DFT results

Calculations on orthorhombic SO2Cl2 [Fdd2, no. 43] with rev-vdW-DF2 (remark: doubtful: it relaxed to a cell whose proportions differ from the given one's by over 8%) yield a hole mass (harmonic mean over directions) of 6.082 m_e.